Computed values

Q: What does LDA on r²SCAN+rVV10 geometries give for a free-standing ZrO$_2$ slab (parent phase: polar orthorhombic Pca21, orientation: (011), cation layers: 8) (polar along c, each face carrying 3 NH in place of 3 O per 38 Å²) (remark: not checked against measurements; it may have no barrier to the lower form; sensitive to the arrangement of H; only metastable)?
A: The vacuum-level shift on going from the negatively to the positively polarised face is -0.94 eV.

Task: estimate the LDA result for wz-GaN with a cation-site In concentration of 8.33% ((0001)-oriented film at +3% biaxial strain, single Ga$_{44}$In$_4$N$_{48}$ special quasirandom structure) (remark: not checked against measurements).
Answer: kt2 (electromechanical coupling) 4.3 %

Task: estimate the a collision-limit estimate on r²SCAN-D4//PBE0-D3(BJ) result for the gas-phase reaction Zn(dmamp)2 → Zn(dmamp) + dmamp (dmamp: 1-dimethylamino-2-methyl-2-propoxo) (remark: not checked against measurements).
Answer: upper limit of log10 k∞ (k∞ in s⁻¹) at 200 °C -19.6, upper limit of log10 k∞ (k∞ in s⁻¹) at 300 °C -12.3 and upper limit of log10 k∞ (k∞ in s⁻¹) at 400 °C -7.2

Task: estimate the B3LYP-D4/C-PCM result for the second intermediate in the aqueous cleavage of the Sn-O bond of Sn(OH)3-OSn(OH)3 (a cluster model of SnO2) by F⁻ (6 further explicit waters, etchant at 1 mol/L, a path on which the metal first binds the new group; at this point: with the bond whole and a new group other than water on the metal).
Answer: Sn–O_LG distance (LG: leaving group) 2.363 angstrom, d(Sn–F) of the new bond 2.023 angstrom and entering group–reaction centre–leaving group bond angle 179 °

Task: estimate the harmonic transition-state theory on optB88-vdW//rev-vdW-DF2 result for the reaction IrH(PF3)4* + H* → Ir(PF3)4* + H2* on Al/Ir-terminated IrAl(110) (remark: the same calculation in rev-vdW-DF2 missed its lab check on barriers; only an estimate, as no saddle converged).
Answer: base-10 logarithm of the per-site forward rate constant in s⁻¹ at 200 °C and unit coverages -10.4, base-10 logarithm of the per-site forward rate constant in s⁻¹ at 300 °C and unit coverages -6.6, base-10 logarithm of the per-site forward rate constant in s⁻¹ at 400 °C and unit coverages -3.9 and lg(k$_{rev}$/s⁻¹) at 300 °C, site-normalised, unit coverages -7.4

Task: estimate the RPBE//rev-vdW-DF2 result for RuO on Ru(0001) with 23.6 preadsorbed B atoms per nm² (slab cell with a surface area of 1.02 nm²) (remark: the same calculation in rev-vdW-DF2 missed its lab check on clean surfaces; the surface itself rearranges; the layer has a lower arrangement that the search missed; the search may have missed a lower arrangement of the layer).
Answer: reaction energy of formation from solid ruthenium, gaseous H$_2$O and gaseous H$_2$ -0.71 eV and ΔE$_{ads}$ relative to the clean surface (positive = weaker adsorption) -1.91 eV

Q: What does ωB97M-V//ωB97X-D3(BJ) give for the gas-phase dissociative electron attachment e⁻ + FeH2(CO)4 → FeH(CO)4⁻ + H (remark: not checked against measurements; far from the other functionals; the double hybrid and the other functionals disagree)?
A: The 0 K thermochemical limit for the reaction is 0.54 eV.

Q: What does ωB97M-V//ωB97X-D3(BJ) give for gaseous CoCp(N2)⁺ (cation of: (cyclopentadienyl)(dinitrogen)cobalt)?
A: The ground-state 2S + 1 value is 4.

Q: What does r²SCAN+rVV10 give for the reaction ZrBr4* → Zr vacancy + ZrBr4(g) at a top Zr atom (originally bonded to already come out onto the surface, 6.4 Å from its site, and has 6 F) on fluorinated m-ZrO$_2$($\bar{1}$11), F areal density 18.0 × 10¹⁴ cm⁻² (reconstructed surface, 1.33 nm² cell) (remark: not checked against measurements; a state may be metastable; includes a rearrangement of the surface; the surface has many rebuilt forms, and lower ones may exist; the surface is metastable, as it has a lower form)?
A: The energy required for desorption of the etch product is 2.08 eV.

Task: estimate the r²SCAN result for Mg-substituted GaN (P63mc, Ga-site dopant fraction 2.08%, dopant density 9.2×10²⁰ cm⁻³) (ordered neutral dopants, r2SCAN lattice parameters of the pristine host, site symmetry 3m) (remark: not checked against measurements).
Answer: mean bond distance between the magnesium atom and its first neighbours 2.031 angstrom, minimum nearest-neighbor bond length d$_{min}$ of Mg 2.029 angstrom, longest first-neighbour distance around the magnesium atom 2.038 angstrom, off-site displacement of the magnesium atom 0.01 angstrom and average nearest-neighbor distance of the replaced atom in the undoped crystal 1.948 angstrom

Task: estimate the r²SCAN+rVV10 result for Ca/Sn co-substituted wurtzite AlN with cation-site fractions of 16.7% Ca and 16.7% Sn (σ = 0, single SQS configuration, Al$_{32}$Ca$_8$Sn$_8$N$_{48}$).
Answer: V per cation 24.25 Å^3, lattice constant ratio (c/a) 1.594 and mean wurtzite internal parameter u 0.3833

Task: estimate the r²SCAN result for V_O+2H near the interface of a-SiO$_2$ on a-InGaZnO$_4$ (model 2) (depth in a-SiO$_2$ = 1.7 Å, relative to interface 1) (remark: one site in one model; not checked against measurements).
Answer: binding energy relative to 2 separated H interstitials 5.0 Å deep in amorphous SiO$_2$ (positive for binding), with the Fermi level at the a-InGaZnO$_4$ CBM 2.17 eV

Task: estimate the ωB97M-V//ωB97X-D3(BJ) result for the electron-induced dipolar dissociation of gaseous AlCl(OH) into AlCl⁺ and OH⁻ (remark: not checked against measurements).
Answer: 0 K thermochemical limit for the reaction 10.79 eV

Q: What does HISS give for a dangling bond of Ge3≡Ge• type near the Ge(001)/Al$_2$O$_3$ interface (0.6 Å into the Ge from interface 2, the lower (001) face of Ge against Al2O3, total charge 0, reaction: Ge• + H2O → Ge-OH + H) (remark: one path at one site in one model; the bonds that change differ from those named; the released atom ends up bonded, not free; not checked against measurements)?
A: The barrier for the forward reaction is 0.09 eV.

Task: estimate the LAK on r²SCAN geometries result for an In atom (bonded to 6 O; 3.95 Å from the defect) at an O vacancy holding one H (charge +1; as H on metal; the missing O was bonded to 2 Ga and 1 Zn; nearest metals Ga at 1.8 Å, Zn at 1.9 Å, Ga at 2.6 Å, Ga at 2.7 Å and Ga at 3.7 Å) in amorphous indium gallium zinc oxide with an atomic ratio of In:Ga:Zn = 2:1:1 (remark: such values missed their lab check, which had only other elements; a learned potential made the glass).
Answer: indium-115 quadrupolar coupling C_Q -133 MHz

Task: estimate the r²SCAN+rVV10 result for the reaction O-H* + Hf(MeCp)2Me(OMe) → O-Hf(MeCp)2Me* + MeOH (Hf(MeCp)2Me(OMe) = methoxo(methyl)bis(methylcyclopentadienyl)hafnium) on a-Al$_2$O$_3$ (7.2 OH/nm²) (in-plane cell area 2.22 nm²) (remark: one patch of a glass that a learned potential made; the slab has a lower form).
Answer: length of the new Hf-O bond in the product 1.92 angstrom

Task: estimate the PBEsol ΔSCF on HSE06 geometries result for a Si atom (bonded to 3 Si at 2.37 to 2.40 Å and 1 Ge at 2.39 Å; 2.5 Å into the Si0.75Ge0.25 from the interface) in a stack of Si$_{0.75}$Ge$_{0.25}$(110)/SiO$_2$ heterostructure with the Si$_{0.75}$Ge$_{0.25}$ epitaxially strained to Si (remark: atoms' shifts narrowly missed their lab check; one small model of the interface; the frozen core made Si's shifts 12% too large in test molecules).
Answer: Si 2p core-electron binding energy shift (ΔCEBE), with the Si$_{0.75}$Ge$_{0.25}$ interior average set to zero 0.11 eV, initial-state Si 2p binding-energy shift with respect to the average line position in the Si$_{0.75}$Ge$_{0.25}$ interior 0.09 eV and core-hole screening contribution to the Si 2p shift with respect to the average line in the interior of the Si$_{0.75}$Ge$_{0.25}$ 0.02 eV

Task: estimate the ωB97M-V//ωB97X-D3(BJ) result for gaseous MoH2Cl (name: chlorodihydridomolybdenum).
Answer: Mo 4d contribution to the orbital occupied by the extra electron at the optimized anion geometry 78 %, Cl 3p contribution to the orbital occupied by the extra electron at the optimized anion geometry 9 %, Mo 5s contribution to the orbital occupied by the extra electron at the optimized anion geometry 8 % and root-mean-square (RMS) radius of the orbital occupied by the extra electron in the geometry-optimized anion 1.5 angstrom

Q: What does ωB97M-V/C-PCM//B3LYP-D4 give for the aqueous cleavage of the Ge-Ge bond of Ge(GeH3)2(OH)-GeH3 (a cluster model of germanium) by OH⁻ (3 further explicit waters, etchant at 1 mol/L, associative path) (remark: this method missed its lab check)?
A: The Gibbs free energy of the reactant complex relative to the separated reactants at 25 °C is 11.5 kJ mol⁻¹, the Gibbs free energy of the first transition state (Ge-O bond formation and H transfer) relative to the separated reactants at 25 °C is 28.2 kJ mol⁻¹, the Gibbs free energy of the first intermediate (adduct) relative to the separated reactants at 25 °C is 27.8 kJ mol⁻¹, the free energy of the second transition state (Ge–Ge bond breaking) with respect to the isolated reactants at 25 °C is 51.3 kJ mol⁻¹, the relative Gibbs energy ΔG of INT2 (bond cleaved, incoming group bound to the central atom, 25 °C, separated reactants as zero) is 41.8 kJ mol⁻¹ and the free energy of the third activated complex (H transfer) relative to the sum of the individual reactant free energies at 25 °C is 75.9 kJ mol⁻¹.

Q: What does r²SCAN give for an O vacancy holding one H (charge 0; as H on metal; the missing O was bonded to 1 Ga and 2 Zn; nearest metals Ga at 1.7 Å, Zn at 2.1 Å, In at 2.6 Å, Zn at 3.0 Å and Zn at 3.4 Å) in InGaZnO$_4$ (amorphous) (remark: not checked against measurements; a learned potential made the glass; this form is never the stable one in HSE06)?
A: The square root of the second central moment of the full EPR spectrum due to In, Ga and H hyperfine interactions is 789.6 mT, the second-moment width √M$_2$ of the full In, Ga and H ESR hyperfine envelope omitting the nucleus with the largest share of M$_2$ is 16.5 mT and the normalized participation ratio of the spin density (~170-atom cell) is 0.026.

Q: What does HSE06 give for Hg incorporated on the Si sublattice (HgSi) in α-quartz silicon(IV) oxide (μ$_{tot}$(q = 0) = 0 μB, μ$_{tot}$(q = -1) = 1 μB, q = -1 in a metastable atomic configuration)?
A: The acceptor ionization energy (0/1-) is 3.18 eV and the (0/1-) thermodynamic transition level below the conduction band edge is 4.64 eV.

Q: What does r²SCAN give for B diffusion in bulk fcc Rh (remark: this method missed its lab check)?
A: The migration barrier of the interstitial B is 2.17 eV.

Q: What does rev-vdW-DF2 give for SiH$_3$SiH$_2$ on the Si-terminated (10$\bar{1}$2) surface of TaSi$_2$ (remark: this method missed its lab check)?
A: The formation energy ΔE$_f$ with respect to gaseous SiH$_4$ and H$_2$ is -1.40 eV.

Q: What does RPBE + Boltzmann transport give for FeB-type titanium monosilicide (remark: the same calculation in r2SCAN missed its lab check)?
A: The a-axis phonon-limited resistivity at 673 K is 59.0 μΩ-cm, the phonon-limited electrical resistivity along b at 673 K is 58.8 μΩ-cm, the ρ$_{ph}$ along the c axis at 673 K is 56.7 μΩ-cm and the direction-averaged phonon-limited resistivity at 673 K is 58.1 μΩ-cm.

Q: What does a collision-limit estimate on CCSD(T)//PBE0-D3(BJ) give for the gas-phase reaction SnCl3(SMe) → SnCl3 + SMe (remark: not checked against measurements)?
A: The upper limit of log10 k∞ (k∞ in s⁻¹) at 200 °C is -11.4, the upper limit of log10 k∞ (k∞ in s⁻¹) at 300 °C is -6.1 and the upper limit of log10 k∞ (k∞ in s⁻¹) at 400 °C is -2.5.

Task: estimate the r²SCAN with a full core hole result for an O atom (neighbours Zn at 1.92 Å (which has 5 O), Zn at 1.98 Å (5 O), Zn at 2.01 Å (4 O), In at 2.19 Å (5 O)) in amorphous In-Ga-Zn oxide (In:Ga:Zn = 1:1:2) (defect-free, quenched sample 3, 1 eV broadening, energy scale calibrated to ZnO's measured peak) (remark: such values missed their lab check; a learned potential made the glass).
Answer: oxygen K-edge XAS onset (0.25 Mb cross-section threshold) 532.00 eV, O K-edge absorption centroid position in the 528–548 eV window 538.74 eV, position of the 1st of 4 absorption peaks at the O K edge 535.1 eV, photon energy of O K-edge absorption peak 2 of 4 537.5 eV, position of the 3rd of 4 oxygen K-edge X-ray absorption peaks 539.8 eV and O K-edge NEXAFS peak position (4th of 4) 541.7 eV

Q: What does r²SCAN-D4/SMD//B3LYP-D4 give for the aqueous cleavage of the In-P bond of InCl2(H2O)-PH2 (a cluster model of InP) by HF (3 further explicit waters, etchant at 1 mol/L, a path on which the metal first binds the new group) (remark: this method missed its lab check; the metal has fewer neighbors than in many solids, so may react far more easily than its film; the metal may hold too few waters; ωB97M-V's barriers on metals are below measured ones)?
A: The overall free-energy barrier ΔG‡ (25 °C, largest climb from the reactants or any earlier minimum) is 48.1 kJ mol⁻¹ and the log10 of the per-bond transition state theory rate in s⁻¹ at 25 °C in 1 M etchant is 4.4.

Q: What does ωB97M-V//ωB97X-D3(BJ) give for gaseous SiH2(OSiH3) (name: dihydrido(siloxo)silicon) (remark: not checked against measurements)?
A: The vertical ionization potential is 8.15 eV, the adiabatic ionisation energy is 6.95 eV, the vertical electron affinity (VEA) is 0.78 eV, the adiabatic electron affinity E$_{ea}$ is 1.57 eV and the vertical detachment energy of the anion is 2.33 eV.

Q: What does r²SCAN+rVV10 give for untwisted bilayer MoSe$_2$ with stacking sequence AbA-AbA (out-of-plane pressure of 2 GPa, stacking labeled bottom to top, anions in uppercase) (remark: not checked against measurements)?
A: The GSFE (enthalpy) w.r.t. AbA BcB stacking is 140.64 meV per unit cell and the interlayer gap Δz between the interfacial atomic planes is 3.604 angstrom.

Q: What does r²SCAN give for a vacancy of N in β-Si3N4 [P63/m] (in its lowest form at each charge) (remark: the supercell may bias an open shell's anisotropy; not checked against measurements)?
A: The minimum principal component of the elastic dipole tensor for q = 0 (positive = expansive) is -10.6 eV, the median of the three elastic dipole tensor eigenvalues for the defect with charge 0 (positive when the crystal tends to expand) is -3.2 eV and the highest principal component of the elastic dipole tensor, P$_{max}$ (charge state 0, positive for expansion of the host) is 4.6 eV.

Task: estimate the PBE0-D3(BJ)//ωB97X-D3(BJ) result for the gas-phase reaction Al(CH3CH(CH3)O)(CH3)2 + Si(OH)2(OSiH3)2 → Al(OSi(OH)(OSiH3)2)(CH3CH(CH3)O)(CH3) + CH4 (second reactant: a molecular model of a geminal silanol; surface modeled: silica) (remark: not checked against measurements).
Answer: 298 K activation enthalpy for the singlet channel measured from the separated-reactant asymptote -52.0 kJ mol⁻¹

Q: What does r²SCAN+rVV10 give for one NH3 molecule in sp²-bonded a-BN (static, min.-energy site, 1 cell, d(center–nearest atom) = 2.02 Å in pristine glass, min. contact d(N···B) = 1.62 Å) (remark: the glass is a bond-switching model; for the intact gas, which may also react with the glass)?
A: The 7th highest harmonic vibrational wavenumber of the guest in the rigid glass is 890 1/cm, the 8th highest harmonic vibrational wavenumber of the guest in the rigid glass is 840 1/cm, the 9th highest harmonic vibrational wavenumber of the guest in the rigid glass is 500 1/cm, the 10th highest harmonic vibrational wavenumber of the guest in the rigid glass is 330 1/cm, the 11th highest harmonic vibrational wavenumber of the guest in the rigid glass is 270 1/cm and the 12th highest harmonic vibrational wavenumber of the guest in the rigid glass is 250 1/cm.